DFT results

| crystal | symmetry | system | functional | computed band gap [eV] |
|---|---|---|---|---|
| Mo3Cr4 | No. 12 | biaxially strained by +1.5% in the (001) plane | r2SCAN | 0.0 |
| Mg2Ta2O7 | C2/m | - | WC | 3.9 |